Calculated properties

Fe_i in a-SiCN:H ([H] = 39 at.%), EF at midgap / r²SCAN (remark: not checked against measurements; the glass is a bond-switching model) / energetically favoured charge state: 0.00 e
gaseous BH2(NMe2), name: (dimethylamino)borane / G0W0@ωB97X-D3(BJ)//ωB97X-D3(BJ) / binding energy of occupied level 1, counted from the highest, with levels of like energy grouped: 9.9 eV / binding energy of occupied level 2, counted from the highest, with levels of like energy grouped: 11.8 eV / binding energy of occupied level 3, counted from the highest, with levels of like energy grouped: 13.3 eV / binding energy of occupied level 4, counted from the highest, with levels of like energy grouped: 13.6 eV / binding energy of occupied level 5, counted from the highest, with levels of like energy grouped: 14.3 eV / binding energy of occupied level 6, counted from the highest, with levels of like energy grouped: 15.0 eV
TiTaN2 [I41/amd], Mg on Ta's site, an ordered alloy / RPBE on r2SCAN geometries (remark: not checked against measurements) / Mg impurity formation energy, referenced to bulk Mg and bulk Ta: -0.67 eV
H in-diffusion at Co/Si-terminated CoSi(100), 10.3 at./nm² of adsorbed H (8 per simulation cell), weakest-bound atom migrating from the shallower (≤ 2.15 Å) to the deeper (2.15–4.3 Å) subsurface region, most stable site in each, others as surface spectators / RPBE on rescaled rev-vdW-DF2 geometries (remark: not checked against measurements; metastable, as a structure with two adatoms bonded lies lower; a lower minimum on the outer side makes the barrier from there higher; not the effective barrier, as the route passes a lower minimum that would trap the atom) / energy of the saddle point relative to the starting site, without zero-point energy: 0.53 eV
zinc-blende gallium(III) arsenide, vacancy on the Ga sublattice adjacent to Se substituting for As, lowest-energy structure taken separately for each charge / HSE06 / relaxation volume ΔV_rel of the -1 charge state, Fermi energy at the valence band edge: -11.2 Å3 / trace of the relaxation volume tensor for q = -1, EF at the CBM: -30.0 Å3 / (dE_f/dε_∥)_min over orientations, (001) biaxial strain, tension positive, q = -1, EF = E_VBM: 40 meV/% / largest (most positive) strain derivative of the formation energy among defect orientations, (001) biaxial tension, charge state -1, Fermi level at the valence band maximum: 67 meV/% / minimum ∂E_form/∂ε over orientations, uniaxial tension along [110] with lateral relaxation, charge state -1, Fermi level at Ev: 10 meV/% / maximum strain derivative of the defect formation energy over orientations, uniaxial tension along [110], charge state -1, Fermi level at the VBM: 56 meV/%
Sn on Ga's site with added H near the interface of amorphous SiO2 on β-Ga2O3(-201), 2.6 Å into β-Ga2O3 from interface 1 / HSE06 (remark: one site in one model; includes a wider rearrangement of the stack; not checked against measurements) / binding energy (positive if bound) relative to a free H atom (Fermi level at the CBM of β-Ga2O3): 1.93 eV
amorphous mixed oxide of indium, gallium and zinc in the atomic proportions 2:3:1, H atom (neighbours Ga at 1.60 Å (which has 4 O), In at 2.20 Å (4 O); nearest O at 2.34 and 2.46 Å) at an O vacancy holding one H (charge -1; as H on metal; the missing O was bonded to 3 In and 1 Ga; nearest metals Ga at 2.0 Å, In at 2.3 Å, In at 2.3 Å, In at 2.4 Å and Ga at 2.8 Å) / r²SCAN (remark: such values missed their lab check, which had only other elements; a learned potential made the glass; it may ionize in a larger cell; metals trap two of the electrons, and in HSE06 such forms are almost never as stable as charge +1; includes a lasting rearrangement of the glass) / ²H NMR quadrupolar coupling parameter C_Q: 0.060 MHz / electric field gradient asymmetry parameter: 0.32
amorphous SiBCN with 8% H (modelled as Si28B24N54C8H10), reaction Si-C + CH3OH → Si-OCH3 + H-C of one molecule with one Si-C bond, at one 1.93 Å bond picked for a low transition state, with the attacked Si bonded to 3 N and 1 C, and the leaving C to 2 B and 2 Si at angles of 95°, 112° and 129° to the bond / r2SCAN+rVV10 (remark: barely checked against measurements; the glass is a bond-switching model; this glass's gap and easiest reactions may be those of defects; probably about 0.2 eV too low, to judge by coupled cluster on molecules) / saddle-point energy (isolated molecule + pristine glass taken as zero): 0.84 eV / Ea (from the molecule's lowest state next to the bond): 1.20 eV
bare (100) surface of MgO, ordered monolayer of the phosphonic acid C4H11O3P (R-PO(OH)2 → RPO3H* + H*, R = butyl, H* on a surface anion), coverage 3.25 molecules nm⁻², 2 per surface cell / rev-vdW-DF2 (remark: this kind of calculation missed its lab check; such tilts were far too large) / mean chain tilt from the substrate normal: 64.5 degrees
reaction Hf(CH3O)(MeCp)2(CH3)(g) + 1/2 Si2Cl6(g) → HfSi(s) + 2 cyclo[C(CH2)CHCHCHCH](g) + CO(g) + 1/2 H2(g) + CH4(g) + 3 HCl(g) / rev-vdW-DF2 (remark: this method missed its lab check, putting depositions too far uphill) / electronic reaction energy ΔEr: 7.69 eV / free energy change of the reaction at 200 °C, 1 bar of each gas: 3.02 eV / free energy change of the reaction at 300 °C, 1 bar of each gas: 2.19 eV / free energy change of the reaction at 400 °C, 1 bar of each gas: 1.35 eV
transition state of the gas-phase protolysis Ru(dmpd)2 + HI → Ru(dmpd)I + Hdmpd, singlet path, step 1 of 2; Hdmpd: 2,4-dimethyl-1,3-pentadiene, dmpd: 2,4-dimethylpentadienyl / ωB97X-D3(BJ) / r(H–C) for the bond made in the reaction: 1.74 Å / H-C Mayer bond order (bond formed by the reaction): 0.17
amorphous InGaZnO4 (cooled at 270 K/ps), O atom (of a hydroxyl; neighbours Ga at 1.85 Å (which has 4 O), Zn at 2.00 Å (4 O); H at 0.974 Å; 0.97 Å from the defect) at interstitial H (charge +1; as a hydroxyl; nearest metals Ga at 2.4 Å, Zn at 2.5 Å, Ga at 3.2 Å, Ga at 3.3 Å and In at 3.4 Å), 1 eV broadening, energy scale calibrated to ZnO's measured peak / LAK with a full core hole on r2SCAN geometries (remark: not checked against measurements; a learned potential made the glass) / O K-edge σ_abs at peak 1 of 2: 1.82 Mb / oxygen K-edge photoabsorption cross section at peak 2 of 2: 0.47 Mb